Calculated properties

- SbNbCSn (P3m1), at 0.5 GPa: r²SCAN+rVV10 (remark: doubtful) density of states N(E) averaged over approximately E_F ± 0.2 eV 0.646 states/eV per atom